Simulation summary

Q: What does mBEEF give for a neutral C self-interstitial in Hf₆ZrC₃N₄ (C2/m, #12) (42-atom host supercell, chemical potentials taken from the elemental phases) (remark: doubtful: it includes the strain energy of another functional's geometry)?
A: The defect formation enthalpy ΔHf is 4.39 eV.

Task: estimate the r2SCAN+SOC result for a neutral Zn-on-Y antisite (site 3 of 3) in Y5IrZn4 (P4/mmm) (40-atom cell, from the pure elements) (remark: doubtful: it includes the strain energy of another functional's geometry).
Answer: defect formation enthalpy ΔHf 1.61 eV

Task: estimate the r2SCAN meta-GGA result for a neutral Sc self-interstitial in Sc₆Sb₂P (P6̄2m, #189) (27-atom host supercell, chemical potentials taken from the elemental phases).
Answer: defect formation enthalpy ΔHf 3.48 eV

Q: What does GGA-PBEsol give for the neutral O vacancy in Ru₂BiO₆ (P3̄1m, #162) (27-atom host supercell, chemical potentials taken from the elemental phases)?
A: The defect formation enthalpy ΔHf is 2.93 eV.